Simulation summary

When Si-O bond breaking by OH⁻(aq) in SiO<sub>2</sub> modeled as a SiF<sub>3</sub>-OSiH<sub>3</sub> cluster (with 6 extra explicit water molecules and 1 M etchant, via an associative route) is calculated with ωB97M-V/SMD//B3LYP-D4 (remark: this method missed its lab check), the Gibbs energy of the reactant complex relative to the separated reactants (25 °C) is 27.3 kJ/mol, the Gibbs energy of the first intermediate relative to the separated reactants (adduct, 25 °C) is -79.8 kJ/mol, the Gibbs energy of the second transition state relative to the separated reactants (Si-O forms, 25 °C) is -53.1 kJ/mol, the Gibbs energy of the second intermediate relative to the separated reactants (adduct, 25 °C) is -56.1 kJ/mol, the Gibbs energy of the third intermediate relative to the separated reactants (adduct, 25 °C) is -27.3 kJ/mol and the Gibbs energy of the fourth intermediate relative to the separated reactants (adduct, 25 °C) is -39.6 kJ/mol.